{"compound": "sinoite (Si2N2O)", "system": "(B_Si–V_O) defect complex, charge -1, atom: N with 1 B at 1.50 Å and 2 Si at 1.73 Å, 1.5 Å from the defect", "method": "PBEsol ΔSCF on r2SCAN geometries", "remark": "such values missed their lab check", "N 1s binding energy shift with respect to the pristine bulk [eV]": -0.60}
{"compound": "amorphous 5:1:3 indium-gallium-zinc oxide", "system": "In atom (neighbours O at 2.04, 2.20, 2.21, 2.35 and 2.43 Å; H at 1.89 Å; nearest metal Zn at 3.18 Å; 1.89 Å from the defect) at an O vacancy holding one H (charge +1; as H on metal; the missing O was bonded to 3 In and 1 Zn; nearest metals Zn at 1.6 Å, In at 2.1 Å, In at 2.6 Å, Zn at 3.0 Å and In at 3.0 Å)", "method": "HSE06 ΔSCF on r2SCAN geometries", "remark": "not checked against measurements; a learned potential made the glass; without the cell's charged background, about 0.2 eV higher per unit of positive charge", "In 3d chemical shift in binding energy, referenced to the average of all In sites in the defect-free film [eV]": 0.13}
{"compound": "amorphous 2:1:2 indium-gallium-zinc oxide", "system": "O atom (bonded to 3 In; 3.37 Å from the defect) at an O vacancy (charge 0; the missing O was bonded to 3 In and 1 Ga; nearest metals Ga at 1.8 Å, In at 2.0 Å, In at 2.4 Å, In at 2.5 Å and Ga at 3.5 Å)", "method": "r2SCAN meta-GGA", "remark": "such values missed their lab check; a learned potential made the glass", "¹⁷O quadrupolar coupling constant C_Q [MHz]": 5.76, "quadrupolar asymmetry parameter η_Q": 0.16}
{"compound": "W_3 cluster supported on a MoTe2 monolayer", "system": "putative global minimum, unreacted with the surface", "method": "DFT (PBEsol)", "remark": "the same calculation in r2SCAN+rVV10 missed its lab check; an atom lies within the surface; includes the cost of raising sunken adatoms to the surface; rests on an intact structure that is metastable against reacting with the surface; the flat form isn't level", "energy gain per atom on clustering of isolated adatoms (positive if clustering is favorable) [eV]": -0.82, "detachment energy of one atom to an isolated adatom [eV]": 1.07}
{"compound": "the reaction CH4* → CH3* + H* on Hf/N-terminated HfN(100)", "method": "rev-vdW-DF2", "remark": "this method missed its lab check", "energy of the activated complex relative to the reactant in the gas phase [eV]": 1.11}
{"compound": "rutile polymorph of TiO2", "system": "(101) film strained 50% of the way to the lattice of MoO2, space group P1, the ideal rutile cell's axes", "method": "DFT (PBEsol)", "remark": "the same calculation in r2SCAN+rVV10 missed its lab check; r2SCAN+rVV10 missed a lab check of how strain shifts anatase's soft mode; undoped rutile TiO2 comes out much too soft", "polar soft-mode frequency ω_SM along a [1/cm]": 92, "soft-mode frequency (E ∥ b) [1/cm]": 103, "soft-mode frequency (E ∥ c) [1/cm]": 92, "ratio of the soft-mode dielectric strength to the ionic permittivity along a": 0.35, "fraction of the b-axis ionic permittivity due to the soft mode": 0.39, "soft-mode fraction of the ionic dielectric constant along c": 0.77}
{"compound": "Ag", "space_group": "Fm-3m", "system": "suspended (100)-oriented film, 1.23 nm in thickness,, number of atomic layers: 6, T: 300 K, transport axis: [001]", "method": "PBEsol + non-self-consistent spin-orbit coupling on rescaled r2SCAN geometries", "remark": "not checked against measurements", "ballistic Landauer conductance per unit width at μ − E_F = -0.2 eV [G₀/nm]": 12.5, "ballistic Landauer conductance per unit width at μ − E_F = -0.1 eV [G₀/nm]": 12.5, "ballistic Landauer conductance per unit width at μ − E_F = +0.1 eV [G₀/nm]": 13.0, "ballistic Landauer conductance per unit width at μ − E_F = +0.2 eV [G₀/nm]": 13.3}
{"compound": "OH-terminated amorphous Al2O3 (7.2 OH nm⁻²)", "system": "reaction O-H* + Si2H6 → O-SiH3* + SiH4, supercell area 1.11 nm², p_gas = 10 Pa", "method": "transition-state theory on r2SCAN+rVV10", "remark": "not checked against measurements; one patch of a glass that a learned potential made; other bonds change too; the slab has a lower form", "E_a for desorption of the gaseous product (Arrhenius, 250 °C) [eV]": 0.15, "log₁₀ of the Arrhenius prefactor for desorption of the gaseous reaction product, in s⁻¹, at 250 °C": 13.6, "lg(k_des/s⁻¹) for gaseous product desorption, T = 250 °C": 12.2}
{"compound": "amorphous InGaZnO4 (cooled at 3 K/ps)", "system": "O atom (of those within 4 Å) whose 1s level changes most at interstitial H (charge -1)", "method": "LAK ΔSCF on r2SCAN geometries", "remark": "not checked against measurements; a learned potential made the glass; without the cell's charged background, about 0.2 eV higher per unit of positive charge; most sites include a lasting rearrangement of the glass; most sites probably have a lower form", "site-averaged O 1s CLS in 1 In + 1 Ga + 1 Zn coordination (3 sites, site BE minus mean O BE in the defect-free film) [eV]": -0.42, "site-averaged O 1s CLS in 1 In + 1 Ga + 2 Zn coordination (3 sites, site BE minus mean O BE in the defect-free film) [eV]": -0.05}
{"compound": "interstitial hydrogen in amorphous gallium zinc oxide (Ga:Zn = 1:2)", "system": "q = -1, d(H–Zn) = 1.59 Å, 1.68 Å, d_min(H···O) = 2.43 Å", "method": "r2SCAN meta-GGA", "remark": "a learned potential made the glass; this method's wavenumbers just missed their lab check", "largest harmonic wavenumber of the hydrogen vibrations [1/cm]": 1800, "q_Bader(H) [e]": -0.42}
{"compound": "dissociative ionization of gas-phase ZrH3Cl by electron impact to give ZrH3⁺ + Cl + 2e⁻", "method": "B2GP-PLYP-D3(BJ)//ωB97X-D3(BJ)", "remark": "not checked against measurements", "0 K thermochemical threshold energy [eV]": 12.75}
{"compound": "Pt (111), bare", "system": "reaction RuO4 → RuO3* + O*, supercell area 1.07 nm², p_gas = 10 Pa", "method": "transition-state theory on optB88-vdW//r2SCAN+rVV10", "remark": "r2SCAN+rVV10 missed its lab check on sticking probabilities; a structure isn't fully relaxed; its electronic state is in doubt", "Arrhenius activation energy at 250 °C, relative to the adsorbed state [eV]": 0.66, "log k (base 10, k in s⁻¹) for the surface reaction from the adsorbed state at 250 °C": 6.0, "log10 of the reverse rate constant in s⁻¹ at 250 °C": 8.2, "log10 of the forward turnover frequency in s⁻¹ at 250 °C, neglecting the reverse reaction": 4.2}